Computed values

chalcopyrite beryllium silicon nitride (space group I-42d, No. 122), at 5 GPa
functional: r²SCAN
wavenumber of the lowest-lying optical phonon at the Brillouin zone centre (negative if imaginary): 458.4 1/cm
isotropic average of the lattice thermal conductivity tensor at 300 K: 198.7 W m-1 K-1
κ_ph(300 K) perpendicular to the c axis: 187.1 W m-1 K-1
c-axis κ_lat at 300 K: 221.8 W m-1 K-1
average lattice thermal conductivity of the isotopically pure crystal at 300 K: 208.7 W m-1 K-1

Mg4Mn3RuAl4 (space group Immm)
functional: r²SCAN
net magnetic moment μ: 0.77 μ_B/atom

tetragonal magnesium thioindate (MgIn2S4) (space group I-4, No. 82)
functional: GGA-PBEsol
θ_D from the mean sound velocity: 234.3 K

monoclinic In2Al2N3As (space group Pm, No. 6), (001) biaxial strain, ε = -2%
functional: r²SCAN+SOC
density of states N(E) averaged over approximately E_F ± 0.2 eV: 0.112 states/eV per atom
strain energy: 9.092 meV per atom
half-trace of the in-plane stress tensor (compression negative): -4.859 GPa